{"formula": "SrAl2ZrO6", "sg": "R32", "xc": "SevenNet-0 (machine-learned potential)", "softest optical mode frequency at q = 0 (negative if unstable) [1/cm]": -220.9}